Computed values

Task: estimate the DFT (r2SCAN) result for Ti6Bi2N (No. 164).
Answer: E_f -0.60 eV per atom

Task: estimate the BEEF-vdW result for La3Pt3InGa2 (No. 38).
Answer: E_f -1.00 eV per atom

Q: What does DFT (r2SCAN) give for V6RhNi (No. 200)?
A: The E_f is -0.26 eV per atom.

Q: What does PET-OMat-S (machine-learned potential) give for VB (Pnma)?
A: The E_f is -0.83 eV per atom.
In experiments on VB (Cmcm), the formation enthalpy is -33.1 kcal/mol (298 K).